{"compound": "Sc₇AlO₁₂", "space_group": "R3̄, No. 148", "system": "(213̄1)-oriented surface", "method": "r²SCAN", "surface energy per unit area [J/m2]": 1.47}
{"compound": "TaMnFeSi", "space_group": "F-43m", "system": "(210) surface, no spin", "method": "r²SCAN", "surface energy per unit area [J/m2]": 3.41}
{"compound": "MnGa₂", "space_group": "P1̄, No. 2", "system": "(110)-oriented surface", "method": "r²SCAN", "surface energy per unit area [J/m2]": 0.96}
{"compound": "V₂TeO₇", "space_group": "P2₁2₁2₁, No. 19", "system": "(001)-oriented surface", "method": "r²SCAN", "surface energy per unit area [J/m2]": 0.25}
{"compound": "BaCu₈In₇O₁₅F", "space_group": "Cm, No. 8", "system": "(110)-oriented surface", "method": "r²SCAN", "remark": "may be polar", "surface energy per unit area [J/m2]": 0.90}
{"compound": "TlCO₃", "space_group": "Cmcm, No. 63", "system": "(131)-oriented surface", "method": "GGA-PBEsol", "remark": "perhaps lowered by a distortion", "surface energy per unit area [J/m2]": 0.01}
{"compound": "Zr₃₀BeIn₄Bi₁₈N", "space_group": "P31m, No. 157", "system": "(0001)-oriented surface", "method": "GGA-PBEsol", "surface energy per unit area [J/m2]": 1.14}
{"compound": "GeSeF₂", "space_group": "Pna2₁, No. 33", "system": "(010)-oriented surface", "method": "r²SCAN", "surface energy per unit area [J/m2]": 0.05}
{"compound": "TiRuTe", "space_group": "F4̄3m, No. 216", "system": "(110)-oriented surface", "method": "r²SCAN", "surface energy per unit area [J/m2]": 1.38}
{"compound": "HfTi₃O₈", "space_group": "P2/c, No. 13", "system": "(110)-oriented surface", "method": "r2SCAN+rVV10", "surface energy per unit area [J/m2]": 1.43}
{"compound": "Ni₄Ta₂O₉", "space_group": "P3̄c1, No. 165", "system": "(101̄1)-oriented surface", "method": "r²SCAN", "surface energy per unit area [J/m2]": 1.25}
{"compound": "Mg₃In₂₈CrN₃₂", "space_group": "P3m1, No. 156", "system": "(213̄0)-oriented surface, no spin", "method": "r²SCAN", "surface energy per unit area [J/m2]": 1.49}
{"compound": "Re₃TcGa₂Al₂Si₄", "space_group": "P4mm, No. 99", "system": "(100)-oriented surface", "method": "r²SCAN", "remark": "may be polar", "surface energy per unit area [J/m2]": 2.23}
{"compound": "K3Pd8Hg", "space_group": "P63/mmc", "system": "(10-10) surface", "method": "r²SCAN", "surface energy per unit area [J/m2]": 0.76}
{"compound": "K2Ge2SiO7", "space_group": "P21", "system": "(001) surface", "method": "r2SCAN+rVV10", "surface energy per unit area [J/m2]": 0.60}
{"compound": "NdOsGeSi2", "space_group": "I4mm", "system": "(103) surface", "method": "r²SCAN", "surface energy per unit area [J/m2]": 1.52}
{"compound": "AlOF (aluminum fluoride oxide)", "space_group": "Pmn2₁, No. 31", "system": "(010)-oriented surface", "method": "r²SCAN", "surface energy per unit area [J/m2]": 0.51}
{"compound": "AgCuZnSiSe₄", "space_group": "I4̄, No. 82", "system": "(110)-oriented surface", "method": "r²SCAN", "surface energy per unit area [J/m2]": 0.52}
{"compound": "Cs₂SrF₄", "space_group": "I4/mmm, No. 139", "system": "(101)-oriented surface", "method": "r2SCAN+rVV10", "surface energy per unit area [J/m2]": 0.39}
{"compound": "PbBO₃", "space_group": "R3̄, No. 148", "system": "(101̄7)-oriented surface", "method": "r²SCAN", "surface energy per unit area [J/m2]": 0.55}
{"compound": "MgSnO₂(OH)₂", "space_group": "Pm, No. 6", "system": "(001)-oriented surface", "method": "r2SCAN+rVV10", "remark": "may be polar", "surface energy per unit area [J/m2]": 1.23}
{"compound": "Co₂NiSi", "space_group": "F4̄3m, No. 216", "system": "(331)-oriented surface", "method": "r²SCAN", "surface energy per unit area [J/m2]": 2.06}
{"compound": "HfTa₂Au", "space_group": "P4/nmm, No. 129", "system": "(001)-oriented surface", "method": "r²SCAN", "surface energy per unit area [J/m2]": 1.59}
{"compound": "BeZnGe2As4", "space_group": "Pc", "system": "(100) surface", "method": "r²SCAN", "surface energy per unit area [J/m2]": 0.68}
{"compound": "Rh₃SbTe₂", "space_group": "P6₃/mmc, No. 194", "system": "(101̄1)-oriented surface", "method": "r2SCAN+rVV10", "surface energy per unit area [J/m2]": 0.96}
{"compound": "Ti₂Be₃Ga", "space_group": "P6₃/mmc, No. 194", "system": "(112̄3)-oriented surface", "method": "r²SCAN", "surface energy per unit area [J/m2]": 2.35}
{"compound": "Cd₂ZnBeS₄", "space_group": "I4̄, No. 82", "system": "(110)-oriented surface", "method": "r2SCAN+rVV10", "surface energy per unit area [J/m2]": 0.66}
{"compound": "CaNi₂O₄", "space_group": "Fddd, No. 70", "system": "(001)-oriented surface", "method": "r²SCAN", "surface energy per unit area [J/m2]": 0.91}
{"compound": "Ni₂Ga₃", "space_group": "P3̄m1, No. 164", "system": "(101̄0)-oriented surface, no spin", "method": "r²SCAN", "surface energy per unit area [J/m2]": 1.55}
{"compound": "LaOs₂B₂", "space_group": "I4/mmm, No. 139", "system": "(001)-oriented surface", "method": "r2SCAN+rVV10", "surface energy per unit area [J/m2]": 1.46}
{"compound": "(C₁₆H₁₇ONSe)(C₁₆H₁₇O₂N)", "space_group": "P1, No. 1", "system": "(100)-oriented surface", "method": "r2SCAN+D4", "surface energy per unit area [J/m2]": 0.14}
{"compound": "Sc2Sn3Bi", "space_group": "I41/amd", "system": "(105) surface", "method": "r²SCAN", "surface energy per unit area [J/m2]": 0.63}